Calculated properties

With r²SCAN, we obtain for a (110)-oriented slab of Nb₄Mo intermetallic (approximately 10 Å thick, {310} in cubic notation) a density of states within about 0.2 eV of the Fermi level of 0.986 states/eV per atom. Calculations on the (110) surface of TiRuRhZn in F-43m (6.4 Å film) with GGA-PBEsol yield a density of states within about 0.2 eV of the Fermi level of 0.632 states/eV per atom.